{"formula": "Mo2Nb3Ti4", "sg": "P-1, #2", "case": "(212) facet", "xc": "GGA-PBEsol", "vacuum work function [eV]": 4.57}
{"formula": "Ir7Ru3", "sg": "C2/m, #12", "case": "(100) facet", "xc": "r²SCAN", "vacuum work function [eV]": 4.90}
{"formula": "GaAuBa", "sg": "P2_13, #198", "case": "(201) facet", "xc": "r²SCAN", "vacuum work function [eV]": 2.98}
{"formula": "RuB", "sg": "P-6m2, #187", "case": "(11-20) facet", "xc": "r2SCAN+rVV10", "vacuum work function [eV]": 4.38}
{"formula": "BiSnIn", "sg": "Pnma, #62", "case": "(301) facet", "xc": "r2SCAN+rVV10", "vacuum work function [eV]": 4.09}
{"formula": "Sc3Rh4Zn", "sg": "R-3m", "case": "(10-11) surface", "xc": "r²SCAN", "vacuum work function [eV]": 3.79}
{"formula": "NiLiSb2", "sg": "P-3m1, #164", "case": "(0001) facet, nonmagnetic calculation", "xc": "r²SCAN", "vacuum work function [eV]": 2.59}
{"formula": "SnPt5P", "sg": "P4/mmm, #123", "case": "(112) facet", "xc": "r²SCAN", "vacuum work function [eV]": 5.09}